First-principles data

r2SCAN+SOC gives Cl substituting for C (site 1 of 4) in Hf5ZrC4N2 (P3m1) (1 in 16) a density of states within about 0.4 eV of the Fermi level of 0.185 states/eV per atom. optB88-vdW gives antimony incorporated on the tellurium sublattice in ordered AgAlSe1.5Te0.5 (No. 5) (1 out of 4) a net spin moment of the cell of 1 μB and a largest spin moment on one atom of 0.452 μB. DSH predicts that silver incorporated on the zirconium sublattice in tetragonal zirconia (1 out of 8) has a calculated widest gap near the Fermi level of 3.194 eV, a calculated gap between filled and empty levels of 2.306 eV, a net spin moment of the cell of 1 μB and a largest spin moment on one atom of 0.338 μB. In the lab, undoped ZrO2 (tetragonal, P42/nmc) shows a band gap of 5.8 eV. r²SCAN gives a (110)-oriented VWSn surface (No. 139) (4.5 Å thick) a net magnetic moment of 0.63 μB per atom. GGA-PBEsol predicts that a (001)-oriented Na2Cu2ZrS4 surface (No. 12) (6.5 Å thick) has an ionization potential of 2.58 eV. PET-OMAD-S (machine-learned potential) predicts that Nb4W3 (No. 8) has a volume of 16.7 Å³ per atom. HSE gives ScInN2 (C2/c) a calculated widest gap near the Fermi level of 2.797 eV and a calculated gap between filled and empty levels of 2.797 eV. MS-B86bl gives CaMnRhP2 (No. 119) (remark: doubtful: it includes the strain energy of another functional's geometry) a formation energy of -0.80 eV per atom. HISS gives a slab cut parallel to the (101) plane of Pd2AgCu3 (~8 Å slab cut parallel to {310} of the cubic parent structure, with Li occupying the outermost Cu sites) a calculated band gap of 0.00 eV. HSE gives a (0001)-oriented YLuO3 surface (No. 148) (14.9 Å thick) a mean distance to the nearest neighbour of 2.171 Å, a distance between the film's outermost nuclei of 13.54 Å and a shortest distance between two atoms of 2.055 Å. r²SCAN gives a slab cut parallel to the (10-10) plane of Ti2Ge (about 12 Å thick, with zirconium in place of the outermost titanium) a work function of 3.45 eV. GGA-PBEsol gives Y2PtTe (No. 166) a lowest optical phonon at the zone centre (negative if imaginary) of 92.89 cm⁻¹.